Calculated properties

Within HSE06, Ba₃CaSn₂Sb₄ [C2] (remark: doubtful: it includes the strain energy of another functional's geometry) is found to have a ΔE_mix vs. Immm Ba₂SnSb₂ and Immm Ca₂SnSb₂ of 22.50 meV/atom.
Within HSE06, BaCa3Sn2Sb4 [C2] (remark: doubtful: it includes the strain energy of another functional's geometry) is found to have a ΔE_mix vs. Immm Ba₂SnSb₂ and Immm Ca₂SnSb₂ of 24.59 meV/atom.